Calculated properties

Calculations on an O atom (bonded to 1 In and 2 Ga; 2.84 Å from the defect) at an O vacancy holding two H (charge 0; as two H on metals; the missing O was bonded to 3 In and 1 Zn; nearest metals In at 1.8 Å, Zn at 2.0 Å, In at 2.2 Å, In at 2.6 Å and Ga at 3.5 Å) in glassy InGaZnO4 with HSE06 on r2SCAN geometries (remark: such values missed their lab check; a learned potential made the glass; includes a lasting rearrangement of the glass) yield a ¹⁷O NMR quadrupolar coupling parameter C_Q of 3.98 MHz.